Computed values

| formula | case | theory | remark | energy of the transition state less that on the clean surface, both relative to the gas [eV] |
|---|---|---|---|---|
| the reaction Ru(CH2CHCHCH2)(PhEt)* + O* → Ru(CH2CHCHCH)(PhEt)* + OH* on Ru(10-15) precovered with 5.9 O per nm² | 1.69 nm² cell, PhEt: ethylbenzene | RPBE//rev-vdW-DF2 | the layer rearranges into a higher form than its reference, and a lower one may exist; the search may have missed a lower arrangement of the layer; the clean surface's cell may differ in width | 1.54 |